Computed values

| compound | symmetry | system | method | remark | result |
|---|---|---|---|---|---|
| tetragonal CdZn₂SeTe₂ | I-4m2, No. 119 | (100)-oriented surface, 8.6 Å thick | GGA-PBEsol | - | surface energy 0.29 J/m2 |
| tetragonal HfTi₂Ga₂ | P4/mbm, No. 127 | Hg atom occupying a Ga lattice site, 6.25% Hg doping | OFR2 | doubtful: the cells may differ in a second way, such as a distortion that only some of them made, so their differences needn't come from the stated change | density of electronic states g(E) within roughly 0.4 eV on either side of the Fermi level 1.013 states/eV per atom |
| Ti5Te4 | I4/m | (101) surface, 6.9 Å film | LDA | doubtful: it includes the strain energy of another functional's geometry | surface energy 1.33 J/m2 |
| SrMoNiP2 | I-4m2 | (100) surface, 3.9 Å film | TM | - | density of electronic states g(E) within roughly 0.2 eV on either side of the Fermi level 0.401 states/eV per atom; electron spin polarization in an energy window around E_F -52.35 % |
| RbLiCl2 | Cmcm | (100) surface, 10.2 Å film | HSE06 | - | ionization energy 7.18 eV |
| CaLa2Ni2 | Cmmm | (100) surface, 8.3 Å film | HISS | - | calculated band gap E_g 0.00 eV |
| C40 TiSi₂ | P6₂22, No. 180 | (11-20)-oriented surface, 3.9 Å thick | r²SCAN | - | density of electronic states g(E) within roughly 0.2 eV on either side of the Fermi level 0.673 states/eV per atom |
| orthorhombic ScSCl | Pmmn, No. 59 | free-standing 2D crystal, 1-layer slab | r2SCAN+D3(BJ) | - | E_vac − E_CBM 4.56 eV |